First-principles data

| Formula | Space group | System | Method | Remark | Result |
|---|---|---|---|---|---|
| In6NP5 | P3m1 | Si substituting for N, 1 in 4 | MS1 | doubtful: the moment doesn't fit the electron count, so bands are partly filled on this k-mesh | total spin moment per cell 1.164 μ_B; largest single-site spin moment (m_max) 0.162 μ_B |
| TiO₂-II | Pbcn | Cu_Ti defect, 25% Cu | TPSS | - | total spin moment per cell 1 μ_B; largest single-site spin moment (m_max) 0.490 μ_B |
| HfGeSi₂O₈ | Immm | neutral V_Si defect, 48-atom cell | r²SCAN+rVV10 | doubtful: the moment doesn't fit the electron count, so bands are partly filled on this k-mesh | total spin moment per cell 2.912 μ_B; largest single-site spin moment (m_max) 0.596 μ_B |
| Mg₂SiO₄ | P-3m1 | Ag_Si defect, 1 in 4 | LAK | - | total spin moment per cell 1 μ_B; largest single-site spin moment (m_max) 0.654 μ_B |
| Cs₂Sr₂AsSb | P4mm | neutral V_Cs defect (14-fold site), 24-atom cell | PBEsol | doubtful: the moment doesn't fit the electron count, so bands are partly filled on this k-mesh | total spin moment per cell 0.748 μ_B; largest single-site spin moment (m_max) 0.079 μ_B |
| Sn₃O₄ | P2₁/c | Fe_Sn defect (3-fold site), 1 in 12 | PBEsol | - | total spin moment per cell 4 μ_B; largest single-site spin moment (m_max) 3.710 μ_B |
| UNiGa5 | P4/mmm | neutral Ni-on-Ga antisite (12-fold site), 28-atom cell | HSE06 | not the ground state; doubtful | total spin moment per cell 9.977 μ_B |
| Ba₂ZnO₃ | C2/c | Ru_Zn defect, 1 in 4 | DD-r²SCANH | doubtful: a missing or small moment may come from starting with too little spin, or none | total spin moment per cell 2 μ_B; largest single-site spin moment (m_max) 1.558 μ_B |